When GdFeO3-type YVO3 is calculated with DFT-HSE06, the density is 5.57 g/cm³ and the energy above competing phases is -30 meV/atom.

We ran r2SCAN+U+rVV10 on Bi3NiO6 [P21/c] and found that its density is 9.62 g/cm³.

We ran DFT-r2SCAN on SrRu2S5 [P-1] and found that its density is 5.20 g/cm³, its energy above competing phases is 221 meV/atom and its cohesive energy is 4.57 eV/atom.

We ran DFT-r2SCAN on MnHf2TaN5 [P-1] and found that its density is 9.72 g/cm³ and its energy above competing phases is 37 meV/atom.

We ran r2SCAN+rVV10 on Mo5NiP2 [P-4] and found that its density is 9.03 g/cm³, its energy above competing phases is 32 meV/atom and its states at Fermi level is 0.65 per eV per atom.

When Au2ZrTiO5 [R-3m] is calculated with r2SCAN+U, the density is 7.38 g/cm³ and the energy above competing phases is 176 meV/atom.

When Au2RuO5 [P21/c] is calculated with DFT-r2SCAN, the density is 9.80 g/cm³, the energy above competing phases is 56 meV/atom, the cohesive energy is 3.90 eV/atom and the states at Fermi level is 0.12 per eV per atom.

We ran DFT-r2SCAN on Bi2O3 [I4/m] (no spin) and found that its density is 5.25 g/cm³ and its cohesive energy is 3.67 eV/atom. Experimentally, Bi2O3 (P21/c) has a cohesive energy of 3.5977 eV per atom (298 K, enthalpy of atomisation at 298.15 K). Experimentally, Bi2O3 (monoclinic, P21/c) has a density of 9200 kg/m³.

When Mg3Ga2O4 [P-3m1] is calculated with DFT-r2SCAN, the density is 4.38 g/cm³, the energy above competing phases is 177 meV/atom, the cohesive energy is 4.67 eV/atom and the states at Fermi level is 0.12 per eV per atom.

When AlGe5Bi2 [Pm] is calculated with r2SCAN+rVV10, the density is 6.57 g/cm³, the energy above competing phases is 51 meV/atom, the cohesive energy is 3.59 eV/atom and the states at Fermi level is 0.11 per eV per atom.

We ran DFT-PBEsol on NiPd6Sn [Fm-3m] and found that its density is 11.52 g/cm³, its energy above competing phases is 61 meV/atom and its states at Fermi level is 1.30 per eV per atom.

When Ti2MoTe4 [P21/m] is calculated with DFT-r2SCAN, the density is 6.71 g/cm³, the cohesive energy is 4.04 eV/atom and the states at Fermi level is 0.324 per eV per atom.

When Pd2HfO5 [P2/m] is calculated with DFT-r2SCAN, the density is 8.24 g/cm³, the energy above competing phases is 76 meV/atom, the cohesive energy is 5.26 eV/atom and the states at Fermi level is 0.09 per eV per atom.

When CdGa2SnSb4 [I-4] is calculated with r2SCAN+rVV10, the density is 5.69 g/cm³, the energy above competing phases is 12 meV/atom, the cohesive energy is 2.87 eV/atom and the states at Fermi level is 0.01 per eV per atom.

We ran DFT-r2SCAN on ScAl2N3 [Pnma] and found that its density is 3.52 g/cm³, its energy above competing phases is 276 meV/atom and its cohesive energy is 5.80 eV/atom.

We ran DFT-r2SCAN on Y3Cu4 [R-3] and found that its density is 6.27 g/cm³, its energy above competing phases is 66 meV/atom, its cohesive energy is 4.17 eV/atom and its states at Fermi level is 0.53 per eV per atom.

We ran r2SCAN+rVV10 on ScAlTe3 [Pnma] (ISPIN = 1) and found that its density is 4.72 g/cm³ and its cohesive energy is 4.10 eV/atom.

We ran DFT-r2SCAN on SrHfAs2 [R-3m] and found that its density is 7.01 g/cm³, its energy above competing phases is -107 meV/atom, its cohesive energy is 4.80 eV/atom and its states at Fermi level is 0.10 per eV per atom.

When GaSiO2 [P1] is calculated with DFT-r2SCAN, the density is 3.26 g/cm³, the energy above competing phases is 58 meV/atom, the cohesive energy is 5.50 eV/atom and the states at Fermi level is 0.07 per eV per atom.

When GeTcO4 [P21/c] is calculated with DFT-r2SCAN, the density is 6.34 g/cm³, the energy above competing phases is 21 meV/atom and the cohesive energy is 5.28 eV/atom.

We ran r2SCAN+rVV10 on BaIn2BiSb [P-3m1] and found that its density is 6.38 g/cm³, its energy above competing phases is 14 meV/atom, its cohesive energy is 3.16 eV/atom and its states at Fermi level is 0.00 per eV per atom.

We ran DFT-r2SCAN on PdHf2O6 [R-3m] and found that its density is 7.88 g/cm³, its energy above competing phases is 218 meV/atom and its cohesive energy is 6.23 eV/atom.

We ran DFT-r2SCAN on CrSe [P4/nmm] and found that its density is 4.78 g/cm³, its energy above competing phases is 168 meV/atom and its cohesive energy is 3.56 eV/atom. Experiment gives CrSe (P63/mmc) a density of 6.1 g/cm³.

When Ba3RuO5 [P4/ncc] is calculated with DFT-r2SCAN, the density is 6.03 g/cm³, the energy above competing phases is 151 meV/atom and the cohesive energy is 5.21 eV/atom.